First-principles data

formula  space group  system  theory  remark  result
bilayer of α-In2Se3-type Al2Se3 (fourfold side up) on α-In2Se3-type Al2Se3 (fourfold side down) in AbBcA BcAaB stacking  -  stacking written from the bottom layer up, anion sites capitalized  optB86b-vdW  not checked against measurements; sensitive to the choice of valence shells  vertical distance between the nearest atomic planes of adjacent layers 3.191 Å
h-BN  -  vacant B site adjacent to Si substituting for B, at the measured lattice, charge -3, spin 1/2, about C1 symmetry, nucleus: N with 2 B at 1.38 to 1.39 Å, 2.56 Å from the atom with the most spin  HSE06 hybrid DFT  -  a<sub>iso</sub>(¹⁴N) 7.59 MHz; axial part b of the ¹⁴N hyperfine interaction (A∥ = a<sub>iso</sub> + 2b) 0.94 MHz; ¹⁴N quadrupole coupling constant e²qQ/h -2.28 MHz; EFG asymmetry parameter η 0.83; net spin within the atom's Voronoi cell 0.021 electrons; site-projected net spin of s character (PAW sphere) 0.003 electrons
a-InGaO (In:Ga = 3:1)  -  mean spectrum of 8 random O atoms, quenched structure 6, no defects, broadening of 1 eV, energy axis shifted so the ZnO peak matches experiment  r2SCAN with half a core hole  not checked against measurements; a learned potential made the glass  O K-edge XANES peak height (absolute cross section, peak 1 of 2) 0.96 Mb; σ<sub>peak</sub> (O K-edge, 2nd of 2 peaks) 0.86 Mb
clean niobium (110) surface  -  ordered monolayer of the carboxylic acid C11H5F17O2 (R-COOH → RCOO* + ½ H2, R = 1H,1H,2H,2H-perfluorodecyl), coverage 2.61 molecules nm⁻², 1 per surface cell  optB88-vdW on rev-vdW-DF2 geometries  not checked against measurements; noisy by about 0.05 eV  work function of the surface without the monolayer 4.71 eV
Ca+Ta co-substituted Hf<sub>0.5</sub>Zr<sub>0.5</sub>O<sub>2</sub> with the tetragonal P42/nmc structure (cation-site fractions: 3.12% Ca, 6.25% Ta)  -  σ = 0, single SQS configuration, Zr<sub>15</sub>Hf<sub>14</sub>Ta<sub>2</sub>CaO<sub>64</sub>  DFT (PBEsol)  not checked against measurements; the tetragonal cell is distorted, and is tetragonal only on average  shortest lattice parameter of the pseudocubic cell 5.081 Å; b<sub>pc</sub> (a<sub>pc</sub> ≤ b<sub>pc</sub> ≤ c<sub>pc</sub>) 5.087 Å; longest pseudocubic lattice constant 5.149 Å
MgO  Fm-3m  Ga on Mg's site next to a vacancy of O, charge 0, spin 1/2, about C4v symmetry, nucleus: Ga with 5 O at 2.23 to 2.34 Å, part of the defect and with the most spin  r2SCAN on HSE06 geometries  -  ⁶⁹Ga quadrupolar coupling constant C<sub>Q</sub> -18.0 MHz; net spin within the atom's Voronoi cell 0.224 electrons
the reaction 3 WOF4(g) + 3/2 CH3CH(CH3)OH(g) → W(s) + 2 WF6(g) + 9/2 CO(g) + 6 H2(g)  -  -  CCSD(T) with measured sublimation enthalpies  -  Δ<sub>r</sub>H(298 K) 7.50 eV
GaN(10-10) (clean surface)  -  etch step NF3(g) → 3 F (each on 1 Ga) + N (on 1 N), which frees N2, with the surface's Ga-N formed, and Ga-N and Ga-N parted (NF3 breaking its N-F bond), in-plane cell area of 0.99 nm²  transition-state theory on r2SCAN+rVV10  not checked against measurements  decadic logarithm of the barrier-crossing frequency per vacant site in s⁻¹ from the gas at 1 Torr and 600 °C 4.2; base-10 logarithm of the first-order rate constant in s⁻¹ for reaction of the adsorbed reactant at 25 °C 11.9